We ran DFT (LDA) on Hf2ZrGa3Al6 [Fmmm] (remark: doubtful: it includes the strain energy of another functional's geometry) and found that its formation energy is -0.5 eV per atom.
When BaSr2CaTa2O9 [P-3m1] is calculated with DFT (r2SCAN), the formation energy is -3.3 eV per atom.
We ran revTPSS on ZrPd2Ga [Fm-3m] and found that its formation energy is -0.8 eV per atom.
When In2Ga3AlSb6 [Pmm2] is calculated with PET-MAD-S 1.6 (machine-learned potential), the formation energy is -0.2 eV per atom.
When ZrTaTi2Si4 [Pm] is calculated with hybrid DFT (HSE06) (remark: doubtful: it includes the strain energy of another functional's geometry), the formation energy is -0.8 eV per atom.
When NaLiCdSiS2Se2 [P1] is calculated with PET-MAD-S 1.6 (machine-learned potential), the formation energy is -1.0 eV per atom.
We ran hybrid DFT (HSE06) on ordered K0.5Rb0.5NaS [P4mm] and found that its formation energy is -1.1 eV per atom.
We ran MACE-MPA-0 (machine-learned potential) on RhNi2Zn3 [P4/mmm] and found that its formation energy is -0.3 eV per atom.
When Mo6RuCo [Pm-3] is calculated with DFT (PBEsol), the formation energy is 0.1 eV per atom.
We ran MS2 on NaBGeO4 [I-4] (remark: doubtful: it includes the strain energy of another functional's geometry) and found that its formation energy is -2.0 eV per atom.
We ran PET-OMAD-S (machine-learned potential) on PbGe7 [I-42m] and found that its formation energy is 0.1 eV per atom.
We ran hybrid DFT (HSE06) on LaAuGa [Imm2] (remark: doubtful: it includes the strain energy of another functional's geometry) and found that its formation energy is -0.9 eV per atom.